HSE03 predicts that anatase TiO2 (space group I41/amd, No. 141) has a theoretical widest gap near the Fermi level of 3.367 eV and a theoretical gap between filled and empty levels of 3.367 eV. Experimentally, it has a band gap of 3.2 eV (anatase, bulk value).
DFT (LDA) predicts that LiSr3NbO6 (space group R-3c, No. 167) has a theoretical widest gap near the Fermi level of 3.306 eV and a theoretical gap between filled and empty levels of 3.306 eV.